Simulation summary

Q: What does DFT-r2SCAN give for a (001) slab of PdNiSi$_{2}$ [P2$_{1}$/m] (17.8 Å thick layer)?
A: The vacuum work function is 4.68 eV.